{"compound": "MnSbO4", "space_group": "P21/c", "system": "temperature: 300, mass of: Sb, mass: 180.9", "method": "Boltzmann equation in r2SCAN, with Sb's mass set to 180.9", "remark": "without scattering by spins", "orientation-averaged phonon thermal conductivity at 300 K from the Boltzmann transport equation using r²SCAN and a modified mass for one element [W/(m·K)]": 15.14, "phonon thermal conductivity κph in the highest-κ direction at 300 K, from the Boltzmann equation with r2SCAN and a modified mass for one element [W/(m·K)]": 16.58, "lowest directional κL at 300 K (r2SCAN, phonon BTE, mass of one element altered) [W/(m·K)]": 13.64, "κL,max/κL,min at 300 K (r²SCAN, BTE, mass of one element modified)": 1.22, "orientationally averaged lattice thermal conductivity κl at 300 K with monoisotopic elements and mass substitution on one species (Peierls–Boltzmann equation, r2SCAN) [W/(m·K)]": 15.21, "r2SCAN phonon thermal conductivity in the a direction at 300 K from Boltzmann transport theory with one element's mass artificially altered [W/(m·K)]": 14.26}